Computed values

| formula | symmetry | system | method | remark | result |
|---|---|---|---|---|---|
| ZrTaCN | P4/mmm | +1.6% uniaxial strain along [001], other dimensions held | r²SCAN | - | electronic density of states near the Fermi level (within about 0.2 eV) 0.333 states/eV per atom; average v_F 8.650 10⁵ m/s; strain-induced change in total energy 4.870 meV per atom; uniaxial stress (tension positive) 8.702 GPa |
| F6NaSb | Fm-3m | - | PBEsol | doubtful | orientationally averaged effective hole mass (harmonic average) 5.106 m_0 |
| Br3Ge2I3Tl2 | Pmmm | at 1.5 GPa | PET-OMat-S (machine-learned potential) | - | V/N 35 Å³/atom |
| Cd3SnS2Se2 | P3m1 | - | PBEsol+U | - | V/N 28 Å³/atom |